Simulation summary

Within r2SCAN+rVV10, a neutral Sb vacancy in Sc4BiSb3 in I4/mmm (site 4d at 0 0.5 0.25, Sb-rich) is found to have a unrelaxed formation energy of 3.51 eV and a change of net moment of 0.0 μB. Within DFT-r2SCAN, a neutral S vacancy in chalcopyrite CuAlS2 in I-42d (S-rich) is found to have a unrelaxed formation energy of 4.70 eV and a change of net moment of 0.0 μB. A neutral O vacancy (V_O) in Ga₇AlO₁₂ in P1̄ (Wyckoff 2i, x = 0.12, y = 0.88, z = 0.62, oxygen-rich growth) was studied in DFT-r2SCAN, where its unrelaxed formation energy equals 5.09 eV and its change of net moment equals 0.0 μB. A neutral Zn vacancy in CuZn2AlSe4 in I-42m (Zn-rich) was studied in DFT-r2SCAN, where its unrelaxed formation energy equals 2.83 eV. A neutral Ge vacancy (V_Ge) in Ni₃Ge₂ in Pmma (2e site (0.25, 0, 0.68), under Ge-rich conditions) was studied in DFT-r2SCAN (remark: ends as Ni on Ge's site beside a vacancy of Ni), where its unrelaxed formation energy equals 2.25 eV. Within DFT-r2SCAN, a neutral Ca vacancy in Ca3Si2O7 in P21/c (site 4e at 0.29 0.56 0.01, Ca-rich) is found to have a unrelaxed formation energy of 11.29 eV. Within r2SCAN+rVV10, a neutral Cu vacancy in La3Cu3Bi4 in I-43d (Cu-rich) is found to have a unrelaxed formation energy of 0.33 eV. Within DFT-r2SCAN, a neutral Al vacancy (V_Al) in Ti₆PdAl₃ in P2₁/m (2e site (0.6, 0.25, 0.74), under Al-rich conditions) is found to have a unrelaxed formation energy of 2.89 eV and a change of net moment of 1.1 μB. A neutral Ge vacancy in Bi2GeO5 in Cmc21 (Ge-rich) was studied in DFT-r2SCAN, where its unrelaxed formation energy equals 11.69 eV and its change of net moment equals 2 μB. A neutral Cu vacancy (V_Cu) in Cu₃Ga₃Te₄Se₂ in C2 (4c position, (x, y, z) = (0.04, 0, 0.29), copper-rich environment) was studied in r2SCAN+rVV10, where its unrelaxed formation energy equals 0.29 eV. Within DFT-r2SCAN, a neutral vanadium vacancy (Vac_V) in V₃SiC in Cmcm (4c position, (x, y, z) = (0, 0.05, 0.25), vanadium-rich environment) is found to have a unrelaxed formation energy of 3.52 eV and a change of net moment of 0.0 μB. A neutral V vacancy in V3Te4 in C2/m (site 2a at 0 0 0, V-rich) was studied in DFT-r2SCAN, where its unrelaxed formation energy equals 1.31 eV and its change of net moment equals -4.9 μB. Within DFT-r2SCAN, a neutral Ge vacancy (V_Ge) in Li₄La₃Ge₄ in Immm (Wyckoff 4i, x = 0, y = 0, z = 0.21, germanium-rich growth) is found to have a unrelaxed formation energy of 2.23 eV. A neutral Al vacancy (V_Al) in Mn₂FeAl₃ in P4/mmm (Wyckoff position 2h (0.5, 0.5, 0.17), in the Al-rich limit) was studied in DFT-r2SCAN (remark: ends as Fe on Al's site beside a vacancy of Fe), where its unrelaxed formation energy equals 2.59 eV and its change of net moment equals 1.3 μB. Within DFT-r2SCAN, a neutral Ca vacancy in Ca3IrO6 in R-3 (Ca-rich) is found to have a unrelaxed formation energy of 9.70 eV and a change of net moment of 0.2 μB. A neutral Sr vacancy (V_Sr) in orthorhombic SrIrO₃ (strontium-rich environment) was studied in DFT-r2SCAN, where its unrelaxed formation energy equals 7.48 eV and its change of net moment equals 2.2 μB. Within r2SCAN+rVV10, a neutral Al vacancy (V_Al) in Al₄(P₂S₆)₃ in C2 (Wyckoff 2a, (x, y, z) = (0, 0, 0), Al-rich chemical potentials) is found to have a unrelaxed formation energy of 6.59 eV and a change of net moment of 1 μB. Within r2SCAN+rVV10, a neutral S vacancy (V_S) in MgHg₂Se₂S in Cmc2₁ (sulfur-rich environment) is found to have a unrelaxed formation energy of 3.50 eV and a change of net moment of 0.0 μB. Within DFT-r2SCAN, a neutral Ho vacancy in Ho5S7 in C2/m (site 4i at 0.11 0 0.42, Ho-rich) is found to have a unrelaxed formation energy of 3.78 eV. A neutral Ge vacancy (V_Ge) in HoPd₂Ge₂ in I4/mmm (germanium-rich environment) was studied in DFT-r2SCAN, where its unrelaxed formation energy equals 2.10 eV and its change of net moment without 4f moments equals 0.0 μB. A neutral Se vacancy (V_Se) in Mg₃ZnSe₄ in P4̄3m (selenium-rich environment) was studied in r2SCAN+rVV10, where its unrelaxed formation energy equals 4.78 eV and its change of net moment equals 0.0 μB. A neutral As vacancy (V_As) in Ge₂As₂Te₅ in P3̄m1 (arsenic-rich environment) was studied in r2SCAN+rVV10 (remark: Another defect let the crystal relax to a form that is 4 meV per atom lower, so the crystal is unstable at 0 K, and these numbers are for the undistorted form), where its unrelaxed formation energy equals 0.92 eV. Within DFT-r2SCAN, a neutral O vacancy (V_O) in Bi₂S₆O₂₁ in P1̄ (Wyckoff 2i, x = 0.23, y = 0.7, z = 0.03, oxygen-rich growth) is found to have a unrelaxed formation energy of 2.13 eV and a change of net moment of 0.0 μB. A neutral Be vacancy in BeSiAsP in Cc (Be-rich) was studied in DFT-r2SCAN, where its unrelaxed formation energy equals 3.39 eV.